Calculated properties

## Al$_{3}$InP$_{4}$ (P-43m, #215), substitutional potassium impurity at the indium site, chemically ordered alloy, growth conditions giving the lowest formation energy, Δμ(K) = -0.84 eV, Δμ(In) = -0.37 eV with respect to elemental K and In
r2SCAN with HSE06 band edges + a polaron self-interaction correction results
remark: not checked against measurements
formation energy at the VBM for charge state -1: 5.33 eV
E$_{form}$ (E$_{F}$ at midgap): 4.13 eV

## vanadium disilicide (P6$_{2}$22, #180), carbon hopping between interstitial positions, along [001], the slowest diffusion direction
r2SCAN + harmonic transition-state theory results
remark: not checked against measurements; reaching this path from the most stable site may cost more
log₁₀[D(100 °C)/(m² s⁻¹)]: -25.1
log₁₀[D(400 °C)/(m² s⁻¹)]: -16.5
log₁₀[D(800 °C)/(m² s⁻¹)]: -12.5
Arrhenius activation energy E$_{a}$ of diffusion at 400 °C: 1.43 eV
base-10 logarithm of the Arrhenius prefactor for diffusion in m²/s at 400 °C: -5.7

## hafnium-doped wurtzite AlN (6.25% of the cation sites) with 2.08% compensating cation vacancies, (0001) film with ε$_{xx}$ = ε$_{yy}$ = +1% in the film plane, one Al$_{44}$Hf$_{3}$N$_{48}$ SQS supercell, all dipoles reversed together via the layered hexagonal structure
DFT-LDA results
remark: not checked against measurements
polarization switching barrier: 255.2 meV per formula unit
energy of the switched state relative to the initial state, with the dopant sites unchanged: 2.0 meV per formula unit
half the switched polarization along c: 123.8 μC cm⁻²

## clean GaP(110) surface, reaction Te(C2H5)2(g) → TeC2H5* + C2H5* (dissociative adsorption; TeC2H5 goes to the Ga atom and C2H5 to the P atom) at two bonded surface atoms (bare Ga and bare P), 1.25 nm² supercell
HSE06-D3(BJ)//r2SCAN+rVV10 results
remark: r2SCAN+rVV10 missed its lab check on barriers
barrier height ΔE‡ referenced to the adsorbed reactant state: 2.03 eV
transition state energy E$_{TS}$ referenced to the non-interacting reactants: 0.31 eV
reverse barrier: 2.53 eV